First-principles data

1. silver thioaluminate (Pna2$_1$), Cl at the S position (site 2 of 2), substituted fraction x = 1/16: HSE06 hybrid DFT (remark: doubtful: it includes the strain energy of another functional's geometry) energy of substitution 2.16 eV
2. CrLiRb$_2$Br$_6$(10$\bar{1}$0) (P$\bar{3}$m1), t$_{film}$ = 18.9 Å: MS1 magnetic moment 0.30 μB/atom